Simulation summary

Within PET-OMat-S (machine-learned potential), Li3TaNb2Co3Al3 (Cc) is found to have a shear modulus (Hill average) of 64.08 GPa, a Young's modulus (Hill average) of 163.6 GPa, a Poisson's ratio (Hill average) of 0.277, a longitudinal speed of sound in a polycrystal of 5.630 km/s, a transverse speed of sound in a polycrystal of 3.128 km/s and an elastic Debye temperature of 434.2 K. Within SCAN+rVV10, the (110) surface of CaBiO2Cl (P21/m) (10.2 Å film) (remark: doubtful: it includes the strain energy of another functional's geometry) is found to have a surface energy of 0.61 J/m². Within rVV10, a 2D form of Ac2SiBr2 (P-3m1) (layer count 3) is found to have an electron affinity of 4.35 eV. LaNiPt3Ga6 (P-6m2) was studied in r²SCAN, where its bulk modulus equals 139 GPa. Within r²SCAN, Ag substituting for Pb in PbHfO3 (R3c) (1 in 6) is found to have a substitution energy of 3.30 eV. Within HSE06, a (100) slab of Mn2Ga5 (approx. thickness 9 Å, Al instead of the outermost Ga) (remark: doubtful) is found to have a work function of 4.00 eV. A Cl-for-Br substitution (Cl_{Br}) in a sheet of Sr2SeBr2 (1 in every 14 substituted) was studied in r²SCAN, where its substitution energy equals -0.41 eV. Within r²SCAN, a Nb2Fe(100) slab (I4/mmm) (6.2 Å thin film) is found to have a density of states within about 0.2 eV of the Fermi level of 1.115 states/eV per atom, a spin polarisation near the Fermi level of -0.84 % and a largest spin moment on one atom of 2.928 μB.